Calculated properties

When Mo(CO)6 adsorbed on a full inhibitor layer of (dimethylamino)dimethyl(octyl)silane (bound by SiMe2(nOct)(NMe2) + H* → SiC10H23* + C2H7N; 2.7 per nm²), less one molecule per cell, on a-Al₂O₃ with a surface OH coverage of 7.2 per nm² (1.11 nm² supercell) is calculated with transition-state theory on r2SCAN+rVV10 (remark: not checked against measurements; one patch of a glass that a learned potential made; the slab has a lower form; with estimated vibrations), the Arrhenius activation energy for molecular desorption (250 °C) is 0.46 eV, the log10(A_des / s⁻¹) for molecular desorption at 250 °C is 16.4, the log10[k_des,mol (s⁻¹)] at 150 °C is 11.0, the log10[k_des,mol (s⁻¹)] at 250 °C is 12.0 and the log10[k_des,mol (s⁻¹)] at 350 °C is 12.7.

We ran transition-state theory on rev-vdW-DF2//r2SCAN+rVV10 on bis(ethylcyclopentadienyl)ruthenium adsorbed on a full inhibitor layer of acetylacetone (enol) (bound by Hacac + OH* → C5H7O2* + H2O; 2.8 per nm²), less one molecule per cell, on (0001) surface of wurtzite CoO bearing 5.7 bridging OH groups per square nanometre, representing cobalt native oxide (1.40 nm² supercell) (remark: not checked against measurements; this method nearly closes the oxide's gap; with estimated vibrations) and found that its Arrhenius activation energy for molecular desorption (250 °C) is 0.59 eV, its log10[k_des,mol (s⁻¹)] at 150 °C is 11.2 and its log10[k_des,mol (s⁻¹)] at 250 °C is 12.6.

When HfCl4 adsorbed on a full inhibitor layer of iodoethane (bound by EtI → C2H5* + I*; 1.7 per nm²) on a-HfO₂ with a surface OH coverage of 6.7 per nm² (1.19 nm² supercell) is calculated with transition-state theory on rev-vdW-DF2//r2SCAN+rVV10 (remark: not checked against measurements; one patch of a glass that a learned potential made; with estimated vibrations), the Arrhenius activation energy for molecular desorption (250 °C) is 1.37 eV, the log10[k_des,mol (s⁻¹)] at 150 °C is 1.9, the log10[k_des,mol (s⁻¹)] at 250 °C is 5.0 and the log10[k_des,mol (s⁻¹)] at 350 °C is 7.1.

We ran transition-state theory on r2SCAN+rVV10 on phenol adsorbed on amorphous Si₃N₄ with 4.3 NH₂ and 4.3 NH per 100 Å² of surface (1.16 nm² supercell) (remark: not checked against measurements; one patch of a glass that a learned potential made; the slab has a lower form) and found that its Arrhenius activation energy for molecular desorption (250 °C) is 1.01 eV, its log10(A_des / s⁻¹) for molecular desorption at 250 °C is 17.8, its log10[k_des,mol (s⁻¹)] at 150 °C is 5.7, its log10[k_des,mol (s⁻¹)] at 250 °C is 8.0, its log10[k_des,mol (s⁻¹)] at 350 °C is 9.6 and its log10[k_des,mol (s⁻¹)] at 450 °C is 10.7.

When MoO2Cl2 adsorbed on a full inhibitor layer of trichloro(propyl)silane (bound by Si(nPr)Cl3 → SiC3H7* + 3 Cl*; 2.0 per nm²), less one molecule per cell, on clean Mo(110) (1.54 nm² supercell) is calculated with transition-state theory on r2SCAN+rVV10 (remark: not checked against measurements; the inhibitors move aside, over an unknown barrier; the reference layer relaxed to a lower form; with estimated vibrations), the Arrhenius activation energy for molecular desorption (400 °C) is 4.13 eV, the log10(A_des / s⁻¹) for molecular desorption at 400 °C is 18.2, the log10[k_des,mol (s⁻¹)] at 250 °C is -21.7, the log10[k_des,mol (s⁻¹)] at 400 °C is -12.8 and the log10[k_des,mol (s⁻¹)] at 550 °C is -7.2.

When HfCl4 adsorbed on a full inhibitor layer of 1,2-ethanedithiol (bound by ethanedithiol → C2H4* + 2 S* + H2; 2.0 per nm²) on clean W(110) (1.48 nm² supercell) is calculated with transition-state theory on optB88-vdW//r2SCAN+rVV10 (remark: not checked against measurements; the inhibitors move aside, over an unknown barrier; with estimated vibrations), the Arrhenius activation energy for molecular desorption (250 °C) is 0.98 eV, the log10[k_des,mol (s⁻¹)] at 150 °C is 6.6, the log10[k_des,mol (s⁻¹)] at 250 °C is 8.8 and the log10[k_des,mol (s⁻¹)] at 350 °C is 10.3.

We ran transition-state theory on r2SCAN+rVV10 on dichlorodimethylsilane adsorbed on a-SiO₂ with a surface OH coverage of 4.1 per nm² (1.45 nm² supercell) (remark: not checked against measurements; one patch of a glass that a learned potential made; the slab has a lower form) and found that its Arrhenius activation energy for molecular desorption (250 °C) is 0.67 eV, its log10(A_des / s⁻¹) for molecular desorption at 250 °C is 16.3, its log10[k_des,mol (s⁻¹)] at 150 °C is 8.3, its log10[k_des,mol (s⁻¹)] at 250 °C is 9.8, its log10[k_des,mol (s⁻¹)] at 350 °C is 10.9 and its log10[k_des,mol (s⁻¹)] at 450 °C is 11.6.

When HfCl4 adsorbed on a full inhibitor layer of ethanol (bound by EtOH + OH* → C2H5O* + H2O; 4.1 per nm²) on a-TiO₂ with a surface OH coverage of 4.1 per nm² (1.46 nm² supercell) is calculated with transition-state theory on optB88-vdW//r2SCAN+rVV10 (remark: not checked against measurements; one patch of a glass that a learned potential made; with estimated vibrations), the Arrhenius activation energy for molecular desorption (250 °C) is 1.73 eV, the log10[k_des,mol (s⁻¹)] at 150 °C is -2.1, the log10[k_des,mol (s⁻¹)] at 250 °C is 1.8 and the log10[k_des,mol (s⁻¹)] at 350 °C is 4.5.

We ran transition-state theory on optB88-vdW//r2SCAN+rVV10 on tetrakis(dimethylamido)zirconium adsorbed on a full inhibitor layer of bis(dimethylamino)dimethylsilane (bound by SiMe2(NMe2)2 → SiC4H12N* + C2H6N*; 1.1 per nm²) on bare TiN(100) (1.78 nm² cell) (remark: not checked against measurements; with estimated vibrations) and found that its Arrhenius activation energy for molecular desorption (250 °C) is 0.90 eV, its log10[k_des,mol (s⁻¹)] at 150 °C is 8.2, its log10[k_des,mol (s⁻¹)] at 250 °C is 10.3 and its log10[k_des,mol (s⁻¹)] at 350 °C is 11.7.

We ran transition-state theory on r2SCAN+rVV10 on HfCl4 adsorbed on a full inhibitor layer of acetylacetone (enol) (bound by Hacac + OH* → C5H7O2* + H2O; 3.0 per nm²), less one molecule per cell, on hydroxylated m-ZrO₂(1̄11), bridging OH coverage 4.5 nm⁻² (1.33 nm² supercell) (remark: not checked against measurements; the reference layer relaxed to a lower form; with estimated vibrations) and found that its Arrhenius activation energy for molecular desorption (250 °C) is 1.93 eV, its log10(A_des / s⁻¹) for molecular desorption at 250 °C is 17.3, its log10[k_des,mol (s⁻¹)] at 150 °C is -5.7, its log10[k_des,mol (s⁻¹)] at 250 °C is -1.3 and its log10[k_des,mol (s⁻¹)] at 350 °C is 1.7.

When tetrakis(ethylmethylamido)hafnium adsorbed on a full inhibitor layer of ethanol (bound by EtOH → C2H5O* + ½ H2; 4.7 per nm²), less one molecule per cell, on clean Cu(111) (1.48 nm² supercell) is calculated with transition-state theory on optB88-vdW//r2SCAN+rVV10 (remark: not checked against measurements; with estimated vibrations), the Arrhenius activation energy for molecular desorption (250 °C) is 1.12 eV, the log10[k_des,mol (s⁻¹)] at 150 °C is 7.1, the log10[k_des,mol (s⁻¹)] at 250 °C is 9.7 and the log10[k_des,mol (s⁻¹)] at 350 °C is 11.4.

We ran transition-state theory on HSE06-D3(BJ)//r2SCAN+rVV10 on HfI4 adsorbed on a-WO₃ with 4.1 OH/nm² (W native oxide model) (1.46 nm² supercell) (remark: not checked against measurements; one patch of a glass that a learned potential made) and found that its Arrhenius activation energy for molecular desorption (250 °C) is 1.55 eV, its log10[k_des,mol (s⁻¹)] at 150 °C is -0.7, its log10[k_des,mol (s⁻¹)] at 250 °C is 2.9, its log10[k_des,mol (s⁻¹)] at 350 °C is 5.2 and its log10[k_des,mol (s⁻¹)] at 450 °C is 6.9.